First-principles data

V_O near the SiO2/4H-SiC(1-100) interface, d = 2.6 Å from interface 2 into a-SiO2, local coordination 2 × Si by HISS (remark: one site in one model; a metastable level in HSE06; the same calculation in HSE06 missed its lab check) → Fermi level above the 4H-SiC VBM at which charge states +2 and +1 have equal formation energy 0.86 eV, Fermi level above the 4H-SiC VBM at which charge states +1 and 0 have equal formation energy 0.11 eV